We ran r²SCAN+rVV10 on TlHo2(AsO4)3 (I41/a) and found that its modulus of rigidity is 69 GPa and its Young's modulus E is 181 GPa.
When cubic PaCo2Zn (#225) is calculated with DFT-r2SCAN, the modulus of rigidity is 45 GPa and the Young's modulus E is 123 GPa.
When trigonal Sc3B2CHF (#156) is calculated with DFT-r2SCAN, the modulus of rigidity is 104 GPa and the Young's modulus E is 245 GPa.
We ran r²SCAN+rVV10 on monoclinic Ag2GeS3 (#9) and found that its modulus of rigidity is 17 GPa and its Young's modulus E is 45 GPa.
When orthorhombic MgTiN2 (#62) is calculated with DFT-r2SCAN, the modulus of rigidity is 86 GPa and the Young's modulus E is 221 GPa.
When KHf4N5 (R-3m) is calculated with r²SCAN+rVV10, the modulus of rigidity is 111 GPa and the Young's modulus E is 277 GPa.
We ran r²SCAN+rVV10 on cubic AgBi5Se8 (#216) and found that its modulus of rigidity is 6 GPa and its Young's modulus E is 19 GPa.
We ran r²SCAN+rVV10 on triclinic RbSn30MoSe32 (#1) and found that its modulus of rigidity is 17 GPa and its Young's modulus E is 42 GPa.
When scheelite-type BiAsO4 is calculated with DFT-r2SCAN, the modulus of rigidity is 43 GPa and the Young's modulus E is 117 GPa.
We ran DFT-r2SCAN on GeSb7 (Pm) and found that its modulus of rigidity is 19 GPa and its Young's modulus E is 47 GPa.
We ran DFT-r2SCAN on orthorhombic Ni3Ga2GeSi3 (#64) and found that its modulus of rigidity is 81 GPa and its Young's modulus E is 205 GPa.
When monoclinic BeAl2SiO6 (#14) is calculated with DFT-r2SCAN, the modulus of rigidity is 141 GPa and the Young's modulus E is 346 GPa.
When RbHf2ZrNbN5 (R3m) is calculated with DFT-r2SCAN, the modulus of rigidity is 102 GPa and the Young's modulus E is 258 GPa.
When tetragonal MnSi2 (#139) is calculated with DFT-PBEsol, the modulus of rigidity is 129 GPa and the Young's modulus E is 318 GPa.
We ran DFT-r2SCAN on BaZnO2 (P3121) and found that its modulus of rigidity is 36 GPa and its Young's modulus E is 97 GPa.
When rhombohedral Mn2GaC (#166) is calculated with DFT-r2SCAN, the modulus of rigidity is 93 GPa and the Young's modulus E is 234 GPa.
When W2ReGa (P4/nmm) is calculated with DFT-r2SCAN, the modulus of rigidity is 158 GPa and the Young's modulus E is 398 GPa.
When orthorhombic Ti3BN (#63) is calculated with DFT-PBEsol, the modulus of rigidity is 127 GPa and the Young's modulus E is 318 GPa.
We ran DFT-PBEsol on tetragonal Y5Si3 (#140) and found that its modulus of rigidity is 41 GPa and its Young's modulus E is 102 GPa.
We ran DFT-PBEsol on tetragonal CrSi (#129) and found that its modulus of rigidity is 146 GPa and its Young's modulus E is 361 GPa. Measurements on CrSi (P213) find a Young's modulus of 269.78 GPa.
When rhombohedral CuPF6 (#148) is calculated with DFT-r2SCAN, the modulus of rigidity is 5 GPa and the Young's modulus E is 13 GPa.
We ran DFT-r2SCAN on triclinic KGeNbO5 (#2) and found that its modulus of rigidity is 47 GPa and its Young's modulus E is 114 GPa.
When trigonal TlScHf2S6 (#162) is calculated with DFT-r2SCAN, the modulus of rigidity is 17 GPa and the Young's modulus E is 44 GPa.
We ran DFT-r2SCAN on Ta5C3N (Cm) and found that its modulus of rigidity is 187 GPa and its Young's modulus E is 466 GPa.